RPBE run on Zn monomer at an A step (square microfacet) on Hf(0001) (remark: the slab's magnetism may be an artefact) finished: energy at the step's foot relative to the terrace = -0.334 eV